Computed values

r²SCAN predicts that BiNb6Sb (#200) has a density of states at the Fermi level with spin-orbit coupling of 0.31 per eV per atom.